Simulation summary

crystal, space group, case, functional, remark, result, lab value
Mn₃Nb₂V, #139, -, MACE-MPA-0 (machine-learned potential), -, elastic stiffness c44 58.47 GPa; VRH Poisson's ratio 0.354; isotropic aggregate VP 6.477 km/s; shear sound speed (polycrystalline) 3.082 km/s; Debye temperature ΘD from the average sound velocity 431.6 K, -
Sc8Ge4TeSe3, R-3m, on the lattice of Sc8Si4TeSe3, DFT (PBEsol), "doubtful: differences from other cells or methods may come from unequal k-meshes, smearings or other settings", elastic stiffness c44 68.46 GPa, -
Au₃Mg₂Ba, #123, -, PET-OMat-S (machine-learned potential), -, elastic stiffness c44 21.20 GPa; VRH Poisson's ratio 0.332; isotropic aggregate VP 2.884 km/s; shear sound speed (polycrystalline) 1.447 km/s; Debye temperature ΘD from the average sound velocity 171.6 K, -
SnIr₄Sc₂Ge, #129, -, DFT (PBEsol), -, elastic stiffness c44 94.60 GPa; VRH Poisson's ratio 0.312; isotropic aggregate VP 4.861 km/s; shear sound speed (polycrystalline) 2.541 km/s; Debye temperature ΘD from the average sound velocity 338.8 K, -
CdTe, -, -, DFT-LDA, -, elastic stiffness c44 21.25 GPa; VRH Poisson's ratio 0.357; isotropic aggregate VP 3.352 km/s; shear sound speed (polycrystalline) 1.579 km/s; Debye temperature ΘD from the average sound velocity 165.1 K, "C44 = 20.4 GPa (cubic), Poisson's ratio = 0.41 (zincblende), longitudinal speed of sound = 3.35 km/s (zincblende), transverse speed of sound = 1.7 km/s (zincblende, 300 K), Debye temperature = 162.7 K (single crystal, from elastic constants)"
FeTa₆Sb₂, #189, -, MACE-MPA-0 (machine-learned potential), -, elastic stiffness c44 92.04 GPa; VRH Poisson's ratio 0.354; isotropic aggregate VP 4.622 km/s; shear sound speed (polycrystalline) 2.198 km/s; Debye temperature ΘD from the average sound velocity 281.0 K, -
Mg2Fe3Al, R-3m, -, PET-OMat-S (machine-learned potential), -, elastic stiffness c44 54.28 GPa; VRH Poisson's ratio 0.239; isotropic aggregate VP 6.012 km/s; shear sound speed (polycrystalline) 3.521 km/s; Debye temperature ΘD from the average sound velocity 474.9 K, -
ZnPtRhHf, #119, -, PET-OMat-S (machine-learned potential), -, elastic stiffness c44 83.74 GPa; VRH Poisson's ratio 0.337; isotropic aggregate VP 4.385 km/s; shear sound speed (polycrystalline) 2.176 km/s; Debye temperature ΘD from the average sound velocity 289.3 K, -
Pt₂SnS₃Se₃, #156, -, PET-MAD-S 1.6+D3(BJ) (machine-learned potential), -, elastic stiffness c44 18.92 GPa; VRH Poisson's ratio 0.247, -
Ca₃SrPo₄, #221, -, DFT (PBEsol), -, elastic stiffness c44 14.57 GPa; VRH Poisson's ratio 0.251; isotropic aggregate VP 3.179 km/s; shear sound speed (polycrystalline) 1.834 km/s; Debye temperature ΘD from the average sound velocity 185.4 K, -
Co7Al, Fm-3m, -, DFT (PBEsol), -, elastic stiffness c44 139.9 GPa; largest local magnetic moment (spin contribution) 1.498 Bohr magnetons; VRH Poisson's ratio 0.321, -
Cd₄SSe₂Te, #123, -, PET-MAD-S 1.6 (machine-learned potential), -, elastic stiffness c44 27.76 GPa; VRH Poisson's ratio 0.289; isotropic aggregate VP 3.851 km/s; shear sound speed (polycrystalline) 2.098 km/s; Debye temperature ΘD from the average sound velocity 242.5 K, -
MoZr₂Ge₂, #127, -, PET-OMAD-S (machine-learned potential), -, elastic stiffness c44 110.7 GPa; VRH Poisson's ratio 0.241; isotropic aggregate VP 5.924 km/s; shear sound speed (polycrystalline) 3.461 km/s; Debye temperature ΘD from the average sound velocity 441.4 K, -
Nb5CoZn4, P4/mmm, -, PET-OMat-S (machine-learned potential), -, elastic stiffness c44 101.6 GPa; VRH Poisson's ratio 0.351; isotropic aggregate VP 4.912 km/s; shear sound speed (polycrystalline) 2.352 km/s; Debye temperature ΘD from the average sound velocity 313.3 K, -
AgPt₅, #189, -, EAM (force field), -, elastic stiffness c44 42.73 GPa; VRH Poisson's ratio 0.390; isotropic aggregate VP 4.139 km/s; shear sound speed (polycrystalline) 1.758 km/s; Debye temperature ΘD from the average sound velocity 238.8 K, -
AgAuZnGeTe4, I-4, -, PET-OMAD-S (machine-learned potential), -, elastic stiffness c44 21.25 GPa; VRH Poisson's ratio 0.365; isotropic aggregate VP 3.243 km/s; shear sound speed (polycrystalline) 1.493 km/s; Debye temperature ΘD from the average sound velocity 161.6 K, -
Ga₃PAsSb, #156, -, PET-OMat-S (machine-learned potential), -, elastic stiffness c44 31.34 GPa; VRH Poisson's ratio 0.246; empirical Vickers hardness estimate 5.085 GPa; isotropic aggregate VP 4.531 km/s; shear sound speed (polycrystalline) 2.630 km/s; Debye temperature ΘD from the average sound velocity 297.8 K, -
Al₄CuAg₂, #160, -, MACE-MPA-0 (machine-learned potential), -, elastic stiffness c44 30.63 GPa; VRH Poisson's ratio 0.349; isotropic aggregate VP 4.659 km/s; shear sound speed (polycrystalline) 2.241 km/s; Debye temperature ΘD from the average sound velocity 298.2 K, -
Bi₂CF₂, #164, -, SevenNet-0 (machine-learned potential), -, elastic stiffness c44 23.33 GPa; VRH Poisson's ratio 0.255; isotropic aggregate VP 2.698 km/s; shear sound speed (polycrystalline) 1.548 km/s; Debye temperature ΘD from the average sound velocity 195.9 K, -
IrCu7, P4/mmm, -, PET-OMat-S (machine-learned potential), -, elastic stiffness c44 89.88 GPa; VRH Poisson's ratio 0.355; isotropic aggregate VP 4.611 km/s; shear sound speed (polycrystalline) 2.188 km/s; Debye temperature ΘD from the average sound velocity 318.1 K, -
L12-ordered Pt₃Ni, -, -, DFT (PBEsol), -, elastic stiffness c44 121.9 GPa; largest local magnetic moment (spin contribution) 0.710 Bohr magnetons; VRH Poisson's ratio 0.336; isotropic aggregate VP 4.596 km/s; shear sound speed (polycrystalline) 2.283 km/s; Debye temperature ΘD from the average sound velocity 316.6 K, -
ZrMgS₂, #194, -, MACE-MPA-0+D3(BJ) (machine-learned potential), -, elastic stiffness c44 67.64 GPa; VRH Poisson's ratio 0.271; isotropic aggregate VP 6.822 km/s; shear sound speed (polycrystalline) 3.823 km/s; Debye temperature ΘD from the average sound velocity 492.5 K, -
ZnSc₂, #139, -, PET-OMat-S (machine-learned potential), -, elastic stiffness c44 48.22 GPa; VRH Poisson's ratio 0.268; isotropic aggregate VP 5.088 km/s; shear sound speed (polycrystalline) 2.863 km/s; Debye temperature ΘD from the average sound velocity 343.4 K, -
NiPt₂Sc, #139, -, HSE06 hybrid DFT, doubtful, elastic stiffness c44 88.82 GPa; VRH Poisson's ratio 0.295; isotropic aggregate VP 4.654 km/s; shear sound speed (polycrystalline) 2.508 km/s; Debye temperature ΘD from the average sound velocity 336.4 K, -